Relaxed structures from a DFT study of the gas-phase abstraction Ti(CH3)Cl3 + SiCl3 → Ti(CH3)Cl2 + SiCl4

They can include metastable forms and fragments. Learned potentials proposed many of the starting structures.

The products' complex (1 C, 6 Cl, 3 H, 1 Si and 1 Ti atoms, doublet), relaxed in ωB97X-D3(BJ):
12
pbc="F F F"
Ti -0.021 -1.004 -0.57
C -1.88 -0.777 -1.467
H -1.742 -0.223 -2.414
H -2.581 -0.207 -0.832
H -2.344 -1.75 -1.704
Cl -0.391 -1.934 1.44
Cl 0.546 1.178 3.313
Cl 1.589 -1.274 -2.098
Cl 0.101 1.452 0.051
Si 1.509 1.421 1.58
Cl 2.775 -0.078 1.189
Cl 2.44 3.197 1.513

The reactants' complex (1 C, 6 Cl, 3 H, 1 Si and 1 Ti atoms, doublet), relaxed in ωB97X-D3(BJ):
12
pbc="F F F"
Ti -0.108 -0.202 -0.527
C -0.488 -0.916 -2.381
H -0.802 -0.072 -3.016
H -1.292 -1.665 -2.301
H 0.436 -1.374 -2.768
Cl 1.485 1.24 -0.917
Cl -2.042 0.643 0.034
Cl 0.485 -2.013 0.539
Cl 0.17 2.921 2.395
Si 0.488 0.916 2.382
Cl 2.421 0.519 2.855
Cl -0.752 0.004 3.705
